Zn₂CdHgS₃Se [No. 6] (-1.2% biaxial strain in the (001) plane) was studied in HSE06, where its calculated smallest direct gap equals 1.533 eV, its energy relative to the unstrained cell equals 2.115 meV/atom and its mean in-plane stress, positive in tension equals -1.210 GPa.